## monoclinic Ta<sub>2</sub>Zr<sub>2</sub>CN in P2/m
DFT (PBEsol) results
lowest ω<sub>opt</sub>(Γ) (< 0 if imaginary): 94.35 cm⁻¹
total EPC strength λ: 0.504
electronic mean free path ℓ at 300 K: 4.007 nm

## La2CoGe in R3m, on the lattice of La2CoSi
HSE06 hybrid DFT results
lowest ω<sub>opt</sub>(Γ) (< 0 if imaginary): 65.46 cm⁻¹

## CuTlTe2 in I-42d, -1.5% biaxial strain in the (001) plane
PET-MAD-S 1.6 (machine-learned potential) results
lowest ω<sub>opt</sub>(Γ) (< 0 if imaginary): 41.74 cm⁻¹

## hexagonal Ni<sub>2</sub>CuAgO<sub>4</sub> in P-6m2
PET-OMat-S (machine-learned potential) results
lowest ω<sub>opt</sub>(Γ) (< 0 if imaginary): 41.20 cm⁻¹

## rhombohedral cesium hexachloroantimonate in R-3, (0001) biaxial strain, ε<sub>∥</sub> = +2.4%, ε<sub>⊥</sub> = 0
r2SCAN meta-GGA results
lowest ω<sub>opt</sub>(Γ) (< 0 if imaginary): 31.71 cm⁻¹
⟨ε<sub>∞</sub>⟩: 2.757
directionally averaged long-wavelength refractive index: 1.660
Δn (n<sub>e</sub> − n<sub>o</sub>): 0.033

## cubic AlGaRu<sub>2</sub> in Fm-3m
SOGGA results
lowest ω<sub>opt</sub>(Γ) (< 0 if imaginary): 179.7 cm⁻¹

## GaI in C2/m
PET-OMAD-S+D3(BJ) (machine-learned potential) results
lowest ω<sub>opt</sub>(Γ) (< 0 if imaginary): 21.74 cm⁻¹

## orthorhombic Sn<sub>3</sub>CuO<sub>4</sub> in Amm2, lattice fixed to that of CdSn<sub>3</sub>O<sub>4</sub>
rVV10 results
lowest ω<sub>opt</sub>(Γ) (< 0 if imaginary): 63.43 cm⁻¹

## hexagonal IrTiGe in P-6m2, +1.5% axial strain along [0001] at fixed cross-section
HSE06 hybrid DFT results
lowest ω<sub>opt</sub>(Γ) (< 0 if imaginary): 110.7 cm⁻¹

## tetragonal indium bismuthide in P4/nmm
HSEsol results
lowest ω<sub>opt</sub>(Γ) (< 0 if imaginary): 42.71 cm⁻¹

## NaCdBi in F-43m
DFT (PBEsol) results
remark: doubtful
lowest ω<sub>opt</sub>(Γ) (< 0 if imaginary): 95.03 cm⁻¹

## trigonal WAl<sub>2</sub>O<sub>6</sub> in P-31m, -3.6% (0001) biaxial strain
r²SCAN+D3(BJ)-ATM results
lowest ω<sub>opt</sub>(Γ) (< 0 if imaginary): 283.4 cm⁻¹
⟨ε<sub>∞</sub>⟩: 4.814
directionally averaged long-wavelength refractive index: 2.194
Δn (n<sub>e</sub> − n<sub>o</sub>): 0.206

## tetragonal Zn<sub>2</sub>Hg<sub>2</sub>CdS<sub>5</sub> in I-4m2
Stillinger-Weber (force field) results
lowest ω<sub>opt</sub>(Γ) (< 0 if imaginary): 44.23 cm⁻¹

## tetragonal SnAuNi in I4/mmm
HSE06 hybrid DFT results
lowest ω<sub>opt</sub>(Γ) (< 0 if imaginary): 60.91 cm⁻¹

## cubic SnCo<sub>4</sub>Zr in F-43m
r2SCAN meta-GGA results
lowest ω<sub>opt</sub>(Γ) (< 0 if imaginary): 73.73 cm⁻¹

## hexagonal InMn in P6/mmm, -2% [11-20] uniaxial strain
DFT (PBEsol) results
lowest ω<sub>opt</sub>(Γ) (< 0 if imaginary): 30.38 cm⁻¹